We ran WC on CaBe<sub>2</sub>P<sub>2</sub> (No. 164) (using the CaBe<sub>2</sub>As<sub>2</sub> cell parameters) and found that its m<sub>e</sub>* is 0.42 m_e.
We ran PBE on ordered KI<sub>0.75</sub>Cl<sub>0.25</sub> (No. 221) and found that its m<sub>e</sub>* is 0.37 m_e.
Experimentally, unstrained ZnS (cubic, F-43m) has an electron mass of 0.34 m_e. We ran PBE on zinc-blende ZnS (+0.8% equibiaxial strain in (001)) and found that its m<sub>e</sub>* is 0.18 m_e.
When elpasolite Cs2NaYF6 (Fm-3m) is calculated with TASK, the m<sub>e</sub>* is 3.69 m_e.
When ringwoodite (Mg<sub>2</sub>SiO<sub>4</sub>) is calculated with PBE+D3, the m<sub>e</sub>* is 0.39 m_e.
We ran AM05 on GaAl<sub>2</sub>AsSb<sub>2</sub> (No. 119) and found that its m<sub>e</sub>* is 0.07 m_e.
We ran LDA on NaTlO<sub>2</sub> (No. 166) (1.5 GPa) and found that its m<sub>e</sub>* is 0.22 m_e.
When cubic BaF2 (Fm-3m) (at 2.5 GPa) is calculated with LAK, the m<sub>e</sub>* is 0.50 m_e.
When NaInO2 (R-3m) (+1% uniaxial strain along [0001], other dimensions held) is calculated with mBJ, the m<sub>e</sub>* is 0.43 m_e.
As measured, unstrained SiC (zincblende, F-43m) has an electron mass of 0.31 m_e. We ran TPSS on 3C-SiC (-3% strain along the [001] axis, no transverse cell relaxation) (remark: doubtful: the result may have an error that comes from the set-up or the analysis) and found that its m<sub>e</sub>* is 0.30 m_e.
When antifluorite Na<sub>2</sub>O (-3% strain along the [001] axis, no transverse cell relaxation) is calculated with PBEsol, the m<sub>e</sub>* is 0.32 m_e.
When ordered Sc<sub>0.5</sub>In<sub>0.5</sub>N (No. 156) is calculated with PBE, the m<sub>e</sub>* is 0.20 m_e.
When ordered Sc<sub>0.5</sub>Al<sub>0.5</sub>N (No. 123) (-1% uniaxial strain parallel to [110]) is calculated with GLLB-SC, the m<sub>e</sub>* is 0.34 m_e.
We ran LDA on Sc<sub>2</sub>InN<sub>3</sub> (No. 139) (+1.5% equibiaxial strain in (001)) (remark: doubtful) and found that its m<sub>e</sub>* is 0.31 m_e.
When MgHg<sub>2</sub>Te<sub>3</sub> (No. 156) is calculated with r2SCAN, the m<sub>e</sub>* is 0.04 m_e.
When sinoite (Si<sub>2</sub>N<sub>2</sub>O) is calculated with mBJ, the m<sub>e</sub>* is 0.48 m_e.
We ran PBEsol on zinc-blende AlP (F-43m) (+0.5% biaxial strain in the (001) plane) (remark: doubtful: the result may have an error that comes from the set-up or the analysis) and found that its m<sub>e</sub>* is 0.33 m_e.
Experimentally, BP (zincblende, F-43m) at ambient pressure has an electron mass of 0.67 m_e (300 K). When zinc-blende BP (No. 216) (12 GPa) is calculated with GLLB-SC, the m<sub>e</sub>* is 0.32 m_e.
We ran PBEsol on CuScO<sub>2</sub> (No. 166) (using the CuInO<sub>2</sub> cell parameters) (remark: doubtful) and found that its m<sub>e</sub>* is 0.77 m_e.
When Li<sub>2</sub>CP<sub>2</sub> (No. 139) is calculated with WC (remark: doubtful), the m<sub>e</sub>* is 0.34 m_e.
Experiment gives AlAs (zincblende, F-43m) at ambient pressure an electron mass of 0.35 m_e (300 K). We ran WC on zinc-blende AlAs (0.5 GPa) and found that its m<sub>e</sub>* is 0.31 m_e.
We ran PBEsol on α-CaF<sub>2</sub> (-3% biaxial strain parallel to (001), zero out-of-plane strain) and found that its m<sub>e</sub>* is 0.55 m_e.
When HfSiC<sub>2</sub> (No. 160) (using the TiSiC<sub>2</sub> cell parameters) is calculated with LDA (remark: doubtful), the m<sub>e</sub>* is 0.45 m_e.
We ran LDA on SrCaZnN<sub>2</sub> (No. 63) (remark: doubtful) and found that its m<sub>e</sub>* is 1.36 m_e.